First-principles data

RaSnCl6 in #148 | HSE06+BSE | electron–hole binding energy of the lowest direct excitonic state 1.429 eV | E_opt (first bright exciton) 3.175 eV | BSE refractive index at 589 nm 1.959
YTiF6 in Fm-3m | SCAN+rVV10 | density of electronic states g(E) within roughly 0.2 eV on either side of the Fermi level 0.928 states/eV per atom | spin polarisation near the Fermi level 100 % | highest spin magnetic moment among all atomic sites 0.902 μ_B
Li8ZrSnO8 in Amm2 | evGW@r2SCAN | theoretical band-gap energy 6.59 eV
LiSr2AgO4 in #123 | vdW-DF-C09 | Hill shear modulus 55.43 GPa | Young's modulus (Voigt–Reuss–Hill average) 139.5 GPa | elastic stiffness constant C11 238.6 GPa | elastic stiffness constant C12 50.20 GPa | elastic stiffness constant C13 33.47 GPa
Al2SeS in P-6m2 | r2SCAN+D3(BJ) | hole eff. mass (directional harmonic avg.) 0.598 m_e
MgSc5Cu3Ni3 in Imm2 | GGA-PBEsol | density of electronic states g(E) within roughly 0.4 eV on either side of the Fermi level 0.658 states/eV per atom
Mn6FeInO2 in #225, -3.6% biaxial strain in the (001) plane, other dimensions held | HSE | magnetic moment 2.59 μB per atom
CdMoF6 in #148, +0.8% biaxial strain in the (0001) plane | PET-OMat-S (machine-learned potential) (remark: doubtful: it relaxed to a cell whose proportions differ from the given one's by over 8%) | cell volume per atom 17.1 Å3/atom
Co4AgPd in #123 | DFT-LDA | theoretical band-gap energy 0.00 eV
Cs4CuHgAs2 in C2/m | r²SCAN | cell volume per atom 36.5 Å3/atom
Ga3Al2P2Sb3 in #119, +1.5% shear strain between [110] and [001] | HSE | average distance from each atom to its closest neighbor 2.503 angstrom | smallest first-neighbour distance of aluminum 2.429 angstrom | d_max from Al to its first coordination shell 2.630 angstrom
HgZn4S2Te3 in #160 | r2SCAN-L (remark: doubtful: it includes the strain energy of another functional's geometry) | formation energy from the elements -0.51 eV/atom